| Formula | Symmetry | Case | Theory | Remark | Result |
|---|---|---|---|---|---|
| ordered Hf0.25Ti0.75O2 | #111 | - | r2SCAN meta-GGA | - | hole mass (harmonic mean over directions) 1.580 m_e |
| Mg3HgZn2O6 | #156 | - | DFT (PBE) | - | theoretical band gap 0.17 eV |
| ordered W0.5Mo0.5N | #25 | +2% biaxial strain in the (001) plane | DFT (PBEsol) | - | volume 10.3 Å³ per atom |
| MoReS4 | #187 | - | LAK | - | density of states within about 0.2 eV of the Fermi level 0.551 states/eV per atom |
| BeZnSe2 | P3m1 | - | GW (G₀W₀@PBE) | - | theoretical band gap 3.52 eV |
| GeTe | - | sheet, -1% biaxial strain in its plane | PET-MAD-S 1.6 (machine-learned potential) | without LO-TO splitting | highest zone-center phonon frequency 193 cm⁻¹ |
| AuHg3 | #221 | - | DFT (PBE) | - | volume 22.6 Å³ per atom |
| layered perovskite Li2SrTa2O7 | #139 | - | LAK | - | mean electron effective mass 0.47 electron masses |
| TiMoRu3Co3 | #115 | - | MACE-MPA-0 (machine-learned potential) | - | formation energy -0.10 eV per atom |
| Cu2Br3 | #167 | - | r2SCAN meta-GGA | - | net magnetic moment 0.20 μB per atom |
| Mg3Ni3As4 | #215 | - | MACE-MPA-0 (machine-learned potential) | - | bulk modulus 83 GPa |
| Pb2ZnSe3 | P-3m1 | on the lattice of Pb2CdSe3 | DFT (PBEsol) | doubtful: the gap is so narrow that the bands may be crossed or inverted | theoretical band gap 0.12 eV |